Formula; Symmetry; Functional; Atomic volume [A^3/atom]
SnSi₇; R3, No. 146; PBEsol; 19
Sb₆STe₈; C2/m, No. 12; PET-OMat-S+D3(BJ) (machine-learned potential); 31
Pb2Al3GaO8; P1; LDA; 14
Hf₂CN; R-3m, No. 166; PET-OMAD-S (machine-learned potential); 12